crystal & space group & system & theory & remark & result \\
\hline
monoclinic ZnGaInO₄ & P2/m, #10 & vacancy-H pair (V(Zn)–Hᵢ), Ga and Zn ordered in rows, charge -1, Cs symmetry, local vibrational mode: the highest of 3, mainly a stretch of O-H & r2SCAN & - & mode kinetic energy fraction on the defect H 0.94; fraction of the mode's kinetic energy on one O atom 0.98 Å from the defect H atom 0.06 \\
Ga₂O₃ (amorphous) & - & O atom (neighbours Ga at 1.83 Å (which has 4 O), Ga at 1.83 Å (4 O), Ga at 2.02 Å (6 O)), melt-quench model no. 1, without defects, 1 eV smearing, energy calibration from the experimental ZnO peak position & LAK with a full core hole on r²SCAN geometries & not checked against measurements; a learned potential made the glass & peak absorption cross section at the oxygen K edge (1st peak out of 4) 0.88 Mb; O K-edge XAS intensity at the top of peak 2 of 4 (as a cross section) 0.96 Mb; O K-edge NEXAFS cross section at the 3rd of 4 maxima 0.92 Mb; σ_abs at the 4th of 4 O K-edge maxima 0.45 Mb \\
amorphous In-Zn oxide (In:Zn = 1:3) & - & O atom (bonded to 1 In and 3 Zn; 3.76 Å from the defect) at an O vacancy (charge +2; the missing O was bonded to 3 In and 1 Zn; nearest metals In at 2.0 Å, In at 2.2 Å, In at 2.6 Å, Zn at 2.8 Å and Zn at 2.9 Å) & r2SCAN & such values missed their lab check; a learned potential made the glass; includes a lasting rearrangement of the glass & ¹⁷O quadrupole coupling constant (C_Q) -2.81 MHz; electric-field-gradient (EFG) asymmetry η 0.81 \\
reaction TaCp(CO)* → Ta(CO)* + (Cp)* on Si-terminated TaSi2(10-12) & - & - & harmonic transition-state theory on RPBE//rev-vdW-DF2 & the surface itself rearranges; the barrier may be too low, as DFT didn't follow the whole path; a much lower path may exist; DFT didn't follow the whole path & log10 of the forward rate constant in s⁻¹ at 200 °C -19.8; log10 of the forward rate constant in s⁻¹ at 300 °C -14.0; log10 of the forward rate constant in s⁻¹ at 400 °C -9.9; log10 of the reverse rate constant in s⁻¹ at 300 °C, per site at unit coverages -3.4 \\
monoclinic HfO₂ & - & C-Si pair (C(O)–Si(Hf)), most favourable atomic arrangement for each defect charge & DD-r²SCAN & the supercell may bias an open shell's anisotropy; not checked against measurements & lowest principal value of the defect elastic dipole, q = +3, Fermi energy at the valence-band maximum (expansion positive) -6.0 eV; middle principal elastic dipole moment at charge +3, Fermi level at VBM (sign convention: positive expands the crystal) 0.4 eV; largest eigenvalue of the defect force-dipole tensor at charge +3, with the Fermi level at the valence band edge (positive when the defect expands the lattice) 7.5 eV \\
(0001) face of beta-Si₃N₄ bearing 6.0 NH₂ and 6.0 NH species per square nanometre & - & surface N atom (bonded to 2 Si, and to Ga of the adsorbate; 1.4 Å below the adsorbate-free surface's top heavy atom) beside the adsorbed product of the step N-GaEt2* + NH3 → N-GaEt(NH2)* + C2H6 (earlier: GaEt3 binds at N-H and loses Et as C2H6), coverage 0.67 × 10¹⁴ cm⁻² & r²SCAN+rVV10 & the product may have lower forms & shortest N-Si bond distance 1.71 Å; d_max(N–Si) 1.72 Å; length of the N-Ga bond to the adsorbed species 1.94 Å \\
Mo((CH3)3CN)2(N(CH3)2)2 adsorbed on Si-terminated tetragonal MoSi2(112) & - & - & RPBE//rev-vdW-DF2 & the same calculation in rev-vdW-DF2 missed its lab check & adsorption energy ΔE_ads (exothermic negative) -0.06 eV; ΔE_form (ref. Mo(s), CH₄(g), NH₃(g), H₂(g)) 12.93 eV \\
Si at the Σ3 (111)[1-10] symmetric tilt grain boundary in bcc Mo & - & 1.45 solute atoms per nm² & RPBE & the same calculation in r2SCAN missed its lab check & strongest-binding-site segregation energy, relative to the most stable site in bulk Mo (negative if bound) -0.86 eV \\